DFT results

[transition-state theory on r2SCAN+rVV10] amorphous HfO2 with 6.7 OH per nm², reaction O-H* + Y(MeCp)3 → O-Y(MeCp)2* + MeCpH (Y(MeCp)3 = tris(methylcyclopentadienyl)yttrium) at a full inhibitor layer of butanethiol (bound by BuSH + OH* → C4H9S* + H2O; 3.3 per nm²), 1.19 nm² cell, gas at 10 Pa (remark: not checked against measurements; a spectator ligand has slipped on or left its metal; a surface atom is drawn up, over an unknown barrier; an unconfirmed saddle; crowded by its periodic images; one patch of a glass that a learned potential made; the separated products may be too high; with estimated vibrations): log10 of the net rate per site in s⁻¹ at 150 °C, ignoring competing reactions = -17.9, log10 of the net rate per site in s⁻¹ at 250 °C, ignoring competing reactions = -15.1, log10 of the net rate per site in s⁻¹ at 350 °C, ignoring competing reactions = -13.2
[transition-state theory on r2SCAN+rVV10] bare TiN(100) slab, reaction [C4H9S]* + CCTBA → [C4H9S]Co2(CO)5(C6H10)* + CO (CCTBA = dicobalt hexacarbonyl tert-butylacetylene) at a full inhibitor layer of butanethiol (bound by BuSH → C4H9S* + ½ H2; 5.6 per nm²), less one molecule per cell,, at a gas pressure of 10 Pa, in a 1.78 nm² simulation cell (remark: not checked against measurements; a structure isn't fully relaxed; from a constrained structure, not a true saddle; its electronic state is in doubt; the final products' energy is unknown; the reference layer relaxed to a lower form; with estimated vibrations): log10 of the net rate per site in s⁻¹ at 150 °C, ignoring competing reactions = -50.5, log10 of the net rate per site in s⁻¹ at 250 °C, ignoring competing reactions = -41.3, log10 of the net rate per site in s⁻¹ at 350 °C, ignoring competing reactions = -35.0
[transition-state theory on ωB97M-V//r2SCAN+rVV10] amorphous Si3N4 with 4.3 NH2 and 4.3 NH per nm², reaction N-H* + Mn(iPr-amd)2 → N-Mn(iPr-amd)* + HiPr-amd (Mn(iPr-amd)2 = bis(N,N'-diisopropylacetamidinato)manganese), 2.33 nm² cell, gas at 10 Pa (remark: r2SCAN+rVV10 missed its lab check on sticking probabilities; a higher saddle may lie on the way; its edge-sharing tetrahedra may be unusually reactive; one patch of a glass that a learned potential made; the adsorbed molecule has a nearly broken bond; the slab has a lower form): log10 of the net rate per site in s⁻¹ at 150 °C, ignoring competing reactions = 3.5, log10 of the net rate per site in s⁻¹ at 250 °C, ignoring competing reactions = 3.6, log10 of the net rate per site in s⁻¹ at 350 °C, ignoring competing reactions = 3.4, log10 of the net rate per site in s⁻¹ at 450 °C, ignoring competing reactions = 3.2
[transition-state theory on r2SCAN+rVV10] disordered RuO2 layer on Ru(0001), with 3.8 OH per nm² (a model of ruthenium's native oxide), reaction O-H* + MoO2Br2 → O-MoO2Br* + HBr, 1.57 nm² cell, gas at 10 Pa (remark: this method missed its lab check on sticking probabilities; includes a change of the surface's moments; one patch of a glass that a learned potential made; the adsorbed molecule has a nearly broken bond; the product isn't quite the equation's): log10 of the net rate per site in s⁻¹ at 150 °C, ignoring competing reactions = -3.5, log10 of the net rate per site in s⁻¹ at 250 °C, ignoring competing reactions = 0.3, log10 of the net rate per site in s⁻¹ at 350 °C, ignoring competing reactions = 2.8, log10 of the net rate per site in s⁻¹ at 450 °C, ignoring competing reactions = 4.0
[transition-state theory on ωB97M-V//r2SCAN+rVV10] methylated a-SiO2 (SiOCH model) with 2.8 Si-CH3 and 1.4 OH per nm², reaction C3H9Si* + HNMe2 → C5H15NSi + H* (HNMe2 = dimethylamine) at a full inhibitor layer of (dimethylamino)trimethylsilane (bound by SiMe3(NMe2) + H* → SiC3H9* + C2H7N; 0.7 per nm²), at a gas pressure of 10 Pa, in a 1.45 nm² simulation cell (remark: r2SCAN+rVV10 missed its lab check on layers' densities and losses; a higher saddle may lie on the way; one patch of a glass that a learned potential made; the slab may have a lower form): log10 of the net rate per site in s⁻¹ at 150 °C, ignoring competing reactions = -10.5, log10 of the net rate per site in s⁻¹ at 250 °C, ignoring competing reactions = -8.7, log10 of the net rate per site in s⁻¹ at 350 °C, ignoring competing reactions = -7.4, log10 of the net rate per site in s⁻¹ at 450 °C, ignoring competing reactions = -6.5
[transition-state theory on optB88-vdW//r2SCAN+rVV10] W(110) surface covered by half a monolayer of oxygen on triply coordinated sites in a (2×1) pattern, reaction [C4H9S]* + Hf(NMe2)4 → NMe2* + [C4H9S]Hf(NMe2)3 (Hf(NMe2)4 = tetrakis(dimethylamido)hafnium) at a full inhibitor layer of butanethiol (bound by BuSH → C4H9S* + ½ H2; 5.3 per nm²), at a gas pressure of 10 Pa, in a 1.70 nm² simulation cell (remark: not checked against measurements; an inhibitor lifts off the surface, over an unknown barrier; from a constrained structure, not a true saddle; the final products' energy is unknown; with estimated vibrations): log10 of the net rate per site in s⁻¹ at 150 °C, ignoring competing reactions = -68.7, log10 of the net rate per site in s⁻¹ at 250 °C, ignoring competing reactions = -56.9, log10 of the net rate per site in s⁻¹ at 350 °C, ignoring competing reactions = -48.9
[transition-state theory on r2SCAN+rVV10] hydroxylated rutile SnO2(110), with 4.7 terminal OH and 4.7 bridging OH per nm², reaction O-H* + Ru(EtCp)2 → O-Ru(EtCp)* + EtCpH (Ru(EtCp)2 = bis(ethylcyclopentadienyl)ruthenium), 1.29 nm² cell, gas at 10 Pa (remark: this method missed its lab check on sticking probabilities; an electron probably moves on adsorption; sensitive to the slab's thickness): log10 of the net rate per site in s⁻¹ at 150 °C, ignoring competing reactions = -15.0, log10 of the net rate per site in s⁻¹ at 250 °C, ignoring competing reactions = -12.2, log10 of the net rate per site in s⁻¹ at 350 °C, ignoring competing reactions = -10.2, log10 of the net rate per site in s⁻¹ at 450 °C, ignoring competing reactions = -8.7
[transition-state theory on ωB97M-V//r2SCAN+rVV10] amorphous Al2O3 with 7.2 OH per nm², carrying the product of O-H* + MoCp2H2 → O-MoH2(C5H5)* + CpH, reaction MoH2(C5H5)* + H2 → MoH3(C5H5)* + H* (with that H on an atom that held the fragment), 1.11 nm² cell, gas at 10 Pa (remark: not checked against measurements; one patch of a glass that a learned potential made; the product can fall back, so it assumes a further step that takes 1 s; the slab has a lower form): log10 of the net rate per site in s⁻¹ at 150 °C, ignoring competing reactions = -17.2, log10 of the net rate per site in s⁻¹ at 250 °C, ignoring competing reactions = -15.9, log10 of the net rate per site in s⁻¹ at 350 °C, ignoring competing reactions = -15.1, log10 of the net rate per site in s⁻¹ at 450 °C, ignoring competing reactions = -14.5